Computed values

Crystal & Symmetry & System & Theory & Remark & Enthalpy of formation [eV atom⁻¹] & measured \\
\hline
Cu$_{2}$TeF$_{6}$ & No. 148 & - & rVV10 & - & -1.6 & - \\
CaZn2Ga3 & P6/mmm & - & optB88-vdW & doubtful: it includes the strain energy of another functional's geometry & -0.2 & - \\
La$_{3}$CuO$_{6}$ & No. 10 & - & SevenNet-0 (machine-learned potential) & - & -2.8 & - \\
VMoN$_{2}$ & No. 38 & - & optB86b-vdW & doubtful: it includes the strain energy of another functional's geometry & -1.0 & - \\
AlB2-type vanadium diboride & No. 191 & - & DFT (r2SCAN) & - & -0.8 & formation enthalpy -203.76 kJ/mol (298 K) \\
GaAl$_{3}$PAs$_{3}$ & No. 156 & - & DFT (r2SCAN) & - & -0.6 & - \\
ZnCdAt4 & P2221 & 2 + 2 superlattice & DFT (r2SCAN) & - & -0.8 & - \\
SrPd$_{4}$O$_{8}$ & No. 166 & - & r2SCAN+rVV10 & - & -0.9 & - \\
AgSbS & No. 62 & - & DFT (r2SCAN) & - & -0.1 & - \\
Mg$_{2}$AuSn & No. 123 & - & DFT (PBEsol) & - & -0.4 & - \\
Hg$_{6}$Se$_{4}$TeS & No. 8 & - & DFT (PBEsol) & - & -0.2 & - \\
InGaS$_{2}$ & No. 140 & - & vdW-DF-cx & - & -0.6 & - \\
rhombohedral bismuth(III) telluride & - & - & r2SCAN+D3(BJ) & - & -0.3 & formation enthalpy -77.4 kJ/mol (298 K) \\
CuAg$_{3}$In & No. 8 & - & PET-OMAD-S (machine-learned potential) & - & 0.0 & - \\
HfNiCuIn & F-43m & - & MS0 & - & -0.4 & - \\
Ga$_{2}$Al$_{2}$As$_{3}$Sb & No. 35 & - & PBEsol+D3(BJ) & doubtful: it includes the strain energy of another functional's geometry & -0.2 & - \\
Hf$_{3}$Ru$_{2}$Pd & No. 123 & - & DFT (LDA) & doubtful: it includes the strain energy of another functional's geometry & -0.7 & - \\
ScZrMn$_{4}$ & No. 216 & - & SevenNet-l3i5 (machine-learned potential) & - & -0.2 & - \\
PdPtGe$_{2}$S$_{4}$Se$_{2}$ & No. 8 & - & optB88-vdW & - & -0.4 & - \\
In2Ga3P4As & R3m & - & r2SCAN-L & - & -0.4 & - \\
NbPt3 & I4/mmm & - & hybrid DFT (HSE06) & doubtful: it includes the strain energy of another functional's geometry & -0.8 & - \\
Ti$_{4}$CuAg & No. 123 & - & DFT (PBEsol) & - & -0.1 & - \\
Ti3Pt3Sn2Si & P3m1 & - & DFT (r2SCAN) & - & -1.0 & - \\
TaW2MoN4 & Pmm2 & - & PET-MAD-S 1.6 (machine-learned potential) & - & -0.5 & - \\